Al$_{4}$CuRu$_{4}$Nb (Amm2) by MACE-MPA-0 (machine-learned potential) => volume 14 Å³ per atom
AlPd$_{14}$V (P4/mmm), neutral Va$_\text{Pd}$ defect (site 2 of 5), 32-site supercell by MS-PBEl => density of states within about 0.4 eV of the Fermi level 1.123 states/eV per atom, spin polarisation near the Fermi level 14.38 %, net spin moment of the cell 0.937 μB, largest spin moment on one atom 1.426 μB
IrP2 (P21/c), (010) surface, 5.8 Å film by r2SCAN+D3(BJ)-ATM => surface energy 1.9 J/m²
Li3YAs2, (10-10) film, about 11 Å thick (on the ordered crystal's own axes), with In for the outermost Li by WC => density of states within about 0.2 eV of the Fermi level 0.279 states/eV per atom